The reaction O-H* + Hf(NMe2)4 → O-Hf(NMe2)3* + HNMe2 (Hf(NMe2)4 = tetrakis(dimethylamido)hafnium) at a full inhibitor layer of pinacolborane (bound by HBpin + H* → BC6H12O2* + H2; 3.3 per nm²), less one molecule per cell, on amorphous HfO₂ with 6.7 OH/nm² (1.19 nm² cell) was studied in HSE06-D3(BJ)//r²SCAN+rVV10 (remark: not checked against measurements; a surface atom is drawn up, over an unknown barrier; one patch of a glass that a learned potential made), where its ΔE_rxn (separated reactants → adsorbed products) equals 1.45 eV.
Within RPBE//r²SCAN+rVV10, the reaction MoF6 → MoF5* + F* on clean (101̄0) facet of Ru (0.92 nm² cell) (remark: not checked against measurements; its electronic state is in doubt; r2SCAN+rVV10's magnetism here may be an artefact) is found to have a ΔE, separated reactants → adsorbed products, annealed surface of -1.77 eV.
The reaction GaCl3 → GaCl2* + Cl* at a full inhibitor layer of aniline (bound by aniline → C6H6N* + ½ H2; 4.5 per nm²) on bare TiN(100) (1.78 nm² cell) was studied in r²SCAN+rVV10 (remark: not checked against measurements; other bonds change too), where its ΔE_rxn (separated reactants → adsorbed products) equals -0.37 eV.
Within ωB97M-V//r²SCAN+rVV10, the reaction [C2H3O2]* + Mo(MeCp)(CO)2(NO) → [C2H3O2]Mo(MeCp)(CO)(NO)* + CO (Mo(MeCp)(CO)2(NO) = dicarbonyl(methylcyclopentadienyl)(nitrosyl)molybdenum) at a full inhibitor layer of acetic acid (bound by AcOH + OH* → C2H3O2* + H2O; 3.4 per nm²) on amorphous SiO₂ with 4.1 OH/nm² (1.45 nm² cell) (remark: not checked against measurements; one patch of a glass that a learned potential made; the slab has a lower form) is found to have a ΔE_rxn (separated reactants → adsorbed products) of 0.32 eV and an energy of the separated products relative to the separated reactants of 0.53 eV.
The reaction C8H18O3P* → C8H17* + HO3P* at a full inhibitor layer of octylphosphonic acid (bound by OctPO3H2 → PC8H18O3* + ½ H2; 5.4 per nm²) on clean (111) facet of Cu (1.48 nm² cell) was studied in RPBE//r²SCAN+rVV10 (remark: r2SCAN+rVV10 missed its lab check on layers' densities and losses; other bonds change too; the products may lie far above their lowest places), where its energy change of reaction, with the products still adsorbed equals 2.38 eV.